First-principles data

[r2SCAN] KEu2TaO6 (space group C2/m): minimum Ta–O interatomic distance = 1.84 Å, minimum Eu–O interatomic distance = 2.28 Å, minimum K–O interatomic distance = 2.58 Å
[r2SCAN] tetragonal Ga2AgMgCa (space group I-4m2, no. 119): nearest-neighbour Ga–Ga distance = 2.48 Å, minimum Ag–Ga interatomic distance = 2.73 Å, minimum Mg–Ga interatomic distance = 2.73 Å, minimum Ca–Ga interatomic distance = 3.21 Å
[r2SCAN] trigonal Pa2CH2 (space group P-3m1, no. 164): minimum Pa–H interatomic distance = 2.30 Å, minimum Pa–C interatomic distance = 2.50 Å
[r2SCAN] Sc2MgZn8 (space group Immm): nearest-neighbour Zn–Zn distance = 2.31 Å, minimum Mg–Zn interatomic distance = 2.77 Å, minimum Sc–Zn interatomic distance = 2.79 Å
[r2SCAN] V6CoPd (space group Pm-3): nearest-neighbour V–V distance = 2.29 Å, minimum V–Co interatomic distance = 2.62 Å, minimum V–Pd interatomic distance = 2.64 Å
[r²SCAN+rVV10] monoclinic C6H3F3 (space group C2/c, no. 15): minimum C–H interatomic distance = 1.08 Å, minimum C–F interatomic distance = 1.34 Å
[r²SCAN+rVV10] tetragonal SnMgK2S4 (space group I-4, no. 82): minimum Sn–S interatomic distance = 2.40 Å, minimum Mg–S interatomic distance = 2.43 Å, minimum K–S interatomic distance = 3.06 Å
[r²SCAN+rVV10] triclinic C12H11HgI2N9O (space group P-1, no. 2): minimum O–H interatomic distance = 0.97 Å, minimum C–H interatomic distance = 1.08 Å, minimum C–N interatomic distance = 1.32 Å, nearest-neighbour N–N distance = 1.36 Å, minimum Hg–N interatomic distance = 2.63 Å, minimum Hg–I interatomic distance = 2.66 Å
[r2SCAN] Sr6Pd2Au (space group P-31m): minimum Sr–Pd interatomic distance = 3.04 Å, minimum Sr–Au interatomic distance = 3.16 Å
[r2SCAN] Sr3Al2NpO9 (space group P-3m1): minimum Al–O interatomic distance = 1.88 Å, minimum Np–O interatomic distance = 2.05 Å, minimum Sr–O interatomic distance = 2.62 Å
[r2SCAN] B2 ZnLu (space group Pm-3m, no. 221): minimum Lu–Zn interatomic distance = 3.00 Å
[r²SCAN+rVV10] monoclinic DyPm2K3Te6 (space group C2/m, no. 12): minimum Dy–Te interatomic distance = 3.10 Å, minimum Pm–Te interatomic distance = 3.16 Å, minimum K–Te interatomic distance = 3.47 Å
[r2SCAN] Sc3AlGe2 (space group Immm): minimum Al–Ge interatomic distance = 2.76 Å, minimum Sc–Ge interatomic distance = 2.76 Å
[r2SCAN] Li4Sr3As2P2 (space group Immm): nearest-neighbour P–P distance = 2.28 Å, minimum Li–As interatomic distance = 2.67 Å, minimum Sr–As interatomic distance = 3.13 Å, minimum Li–Sr interatomic distance = 3.14 Å
[r2SCAN] hexagonal Zn2Ba2As2O (space group P63/mmc, no. 194): minimum Zn–O interatomic distance = 2.07 Å, minimum Ba–O interatomic distance = 2.54 Å, minimum Zn–As interatomic distance = 2.61 Å, minimum Ba–As interatomic distance = 3.34 Å
[r²SCAN+U] orthorhombic TiNiZnO4 (space group Imma, no. 74): minimum Ti–O interatomic distance = 1.94 Å, minimum Zn–O interatomic distance = 1.95 Å, minimum Ni–O interatomic distance = 2.05 Å
[r2SCAN] monoclinic Sn3P4 (space group C2/m, no. 12): nearest-neighbour P–P distance = 2.13 Å, minimum Sn–P interatomic distance = 2.58 Å
[r2SCAN] orthorhombic Co6Mo2P3 (space group Pmmn, no. 59): minimum Co–P interatomic distance = 2.17 Å, minimum Mo–P interatomic distance = 2.43 Å
[r2SCAN] orthorhombic dinickel boride (space group Fddd, no. 70): nearest-neighbour B–B distance = 2.07 Å, minimum Ni–B interatomic distance = 2.10 Å
[r2SCAN] rhombohedral Au3Ir3La8N (space group R-3m, no. 166): minimum La–N interatomic distance = 2.68 Å, minimum La–Ir interatomic distance = 2.89 Å, minimum La–Au interatomic distance = 3.12 Å
[r2SCAN] monoclinic Zn5Rh4Ge (space group C2/m, no. 12): minimum Rh–Ge interatomic distance = 2.50 Å, minimum Rh–Zn interatomic distance = 2.53 Å, minimum Zn–Ge interatomic distance = 2.62 Å
[r2SCAN] tetragonal CuLa2LiO2Te2 (space group P-4m2, no. 115): minimum La–O interatomic distance = 2.41 Å, minimum Cu–Te interatomic distance = 2.67 Å, minimum Li–Te interatomic distance = 2.67 Å
[r2SCAN] YCu6Zn6 (space group Immm): nearest-neighbour Cu–Cu distance = 2.43 Å, minimum Cu–Zn interatomic distance = 2.49 Å, nearest-neighbour Zn–Zn distance = 2.57 Å, minimum Y–Zn interatomic distance = 2.98 Å
[r2SCAN] monoclinic Sn3Ce4Si (space group Pm, no. 6): minimum Sn–Si interatomic distance = 2.83 Å, nearest-neighbour Sn–Sn distance = 2.96 Å, minimum Ce–Si interatomic distance = 3.15 Å, minimum Ce–Sn interatomic distance = 3.21 Å